With PBE+D3(BJ), we obtain for CuInI4 in R-3m (-1.5% biaxial strain in the (0001) plane) a strain perpendicular to the (0001) plane of 1.329 %. Calculations on VO2 in Pmc21 with revTPSS (remark: not the ground state; doubtful: the cell's symmetry or starting geometry may have kept it from a lower structure) yield a largest on-site spin moment of 0.919 Bohr magnetons. With DFT (PBE), we obtain for Ru2CB in R-3m an electronic DOS in a window of about ±0.2 eV centered on the Fermi energy of 0.479 states/eV per atom and an average v$_{F}$ of 4.454 10⁵ m/s. Calculations on tetragonal NbScS$_{4}$ in I$\bar{4}$, no. 82 with DFT (PBEsol) yield an electron effective mass m* of 1.55 mₑ.